Calculated properties

Sb₄Se₄TeS (P2/m) by r²SCAN+rVV10 → energy of mixing from Sb2Se2Te and Sb2Se2S in the R-3m structure 19.23 meV/atom